According to r2SCAN+rVV10 shifted to the HSE06 gap, InSnF$_3$ (Cmcm) has a computed excess of the optical onset over the energy gap of 0.22 eV, a direct-transition absorption onset at α = 10 × 10⁴ cm⁻¹ of 2.81 eV, an optical absorption coefficient for vertical transitions at a wavelength of 589 nm of 0.00 per μm and an ideal solar cell efficiency for a 0.5 μm thick absorber with direct absorption only of 10.9 %.
According to r2SCAN+rVV10 shifted to the HSE06 gap, C$_9$H$_4$S$_4$ (C2/c) has a computed excess of the optical onset over the energy gap of 0.00 eV, a direct-transition absorption onset at α = 10 × 10⁴ cm⁻¹ of 2.89 eV, an optical absorption coefficient for vertical transitions at a wavelength of 589 nm of 0.00 per μm and an ideal solar cell efficiency for a 0.5 μm thick absorber with direct absorption only of 8.6 %.
At the r2SCAN+rVV10 shifted to the HSE06 gap level, Tl2TeI2Cl4 (I4/m) shows a computed excess of the optical onset over the energy gap of 0.42 eV, a direct-transition absorption onset at α = 10 × 10⁴ cm⁻¹ of 2.81 eV, an optical absorption coefficient for vertical transitions at a wavelength of 589 nm of 0.00 per μm and an ideal solar cell efficiency for a 0.5 μm thick absorber with direct absorption only of 6.0 %.
According to r2SCAN+rVV10 shifted to the HSE06 gap, CdBeTe$_2$ (P$\bar{4}$m2) has a computed excess of the optical onset over the energy gap of 0.20 eV, a direct-transition absorption onset at α = 10 × 10⁴ cm⁻¹ of 3.29 eV, an optical absorption coefficient for vertical transitions at a wavelength of 589 nm of 0.00 per μm and an ideal solar cell efficiency for a 0.5 μm thick absorber with direct absorption only of 10.1 %.
According to r2SCAN+rVV10 shifted to the HSE06 gap, GeSb$_4$S$_7$ (P2$_1$/m) has a computed excess of the optical onset over the energy gap of 0.20 eV, a direct-transition absorption onset at α = 10 × 10⁴ cm⁻¹ of 2.37 eV, an optical absorption coefficient for vertical transitions at a wavelength of 589 nm of 3.2 per μm and an ideal solar cell efficiency for a 0.5 μm thick absorber with direct absorption only of 23.4 %.
At the r2SCAN+rVV10 shifted to the HSE06 gap level, Li3AmBr6 (C2) shows a computed excess of the optical onset over the energy gap of 0.14 eV, a direct-transition absorption onset at α = 10 × 10⁴ cm⁻¹ of 6.21 eV, an optical absorption coefficient for vertical transitions at a wavelength of 589 nm of 0.00 per μm and an ideal solar cell efficiency for a 0.5 μm thick absorber with direct absorption only of 6.7 %.
At the r2SCAN shifted to the HSE06 gap+SOC level, Cs$_3$Rb$_2$NpS$_6$ (C2/m) shows a computed excess of the optical onset over the energy gap of 0.01 eV, a direct-transition absorption onset at α = 10 × 10⁴ cm⁻¹ of 2.41 eV, an optical absorption coefficient for vertical transitions at a wavelength of 589 nm of 0.76 per μm and an ideal solar cell efficiency for a 0.5 μm thick absorber with direct absorption only of 24.5 %.
According to r2SCAN+rVV10 shifted to the HSE06 gap, CsGeI2Br (Cm) has a computed excess of the optical onset over the energy gap of 0.09 eV, a direct-transition absorption onset at α = 10 × 10⁴ cm⁻¹ of 1.98 eV, an optical absorption coefficient for vertical transitions at a wavelength of 589 nm of 14 per μm and an ideal solar cell efficiency for a 0.5 μm thick absorber with direct absorption only of 30.4 %.
At the r2SCAN+rVV10 shifted to the HSE06 gap level, Cl10 Gd6 Ir1 (P-1, #2) shows a computed excess of the optical onset over the energy gap of 0.11 eV, a direct-transition absorption onset at α = 10 × 10⁴ cm⁻¹ of 1.52 eV, an optical absorption coefficient for vertical transitions at a wavelength of 589 nm of 13 per μm and an ideal solar cell efficiency for a 0.5 μm thick absorber with direct absorption only of 15.3 %.
According to r2SCAN shifted to the HSE06 gap, Li$_3$Ce$_2$AgSe$_6$ (C2/m) has a computed excess of the optical onset over the energy gap of 0.16 eV, a direct-transition absorption onset at α = 10 × 10⁴ cm⁻¹ of 1.63 eV, an optical absorption coefficient for vertical transitions at a wavelength of 589 nm of 24 per μm and an ideal solar cell efficiency for a 0.5 μm thick absorber with direct absorption only of 28.0 %.
At the r2SCAN shifted to the HSE06 gap level, RbLiCdO$_2$ (C2/m) shows a computed excess of the optical onset over the energy gap of 0.08 eV, a direct-transition absorption onset at α = 10 × 10⁴ cm⁻¹ of 3.79 eV, an optical absorption coefficient for vertical transitions at a wavelength of 589 nm of 0.00 per μm and an ideal solar cell efficiency for a 0.5 μm thick absorber with direct absorption only of 8.2 %.
At the r2SCAN shifted to the HSE06 gap level, Tl2Ag2NpS4 (C2/m) shows a computed excess of the optical onset over the energy gap of 0.38 eV, a direct-transition absorption onset at α = 10 × 10⁴ cm⁻¹ of 2.44 eV, an optical absorption coefficient for vertical transitions at a wavelength of 589 nm of 2.2 per μm and an ideal solar cell efficiency for a 0.5 μm thick absorber with direct absorption only of 16.5 %.